DFT results

HSE06 ΔSCF on r²SCAN geometries run on GaAs, complex formed by a magnesium-for-gallium substitution and an arsenic vacancy, charge 0, atom: As with 3 Ga at 2.42 to 2.44 Å and 1 Mg at 2.60 Å, 2.6 Å from the defect (remark: such values missed their lab check; one k-point can split like atoms by about 0.3 eV) finished: ΔBE(As 3d) vs. defect-free bulk = -0.46 eV